First-principles data

formula & symmetry & system & functional & formation energy [eV] \\
\hline
Ga7InSe5S3 & P3m1 & neutral V_S (site 2 of 3), vs. pure elements, 48 atoms/cell & r2SCAN+D3(BJ) & 2.35 \\